Task: estimate the r2SCAN+rVV10 result for a C atom (bonded to 3 H and Si; one of 3 alike) of intact adsorbed SiMe3(OEt) on hydroxylated monoclinic HfO2(-111), with 2.3 terminal OH and 2.3 bridging OH per nm² (coverage 0.76 per nm²).
Answer: min. C-H bond distance 1.09 Å, length of the longest carbon–hydrogen bond 1.10 Å, bond length d(C-Si) 1.86 Å and height h above the top non-H atom of the adsorbate-free slab 1.2 Å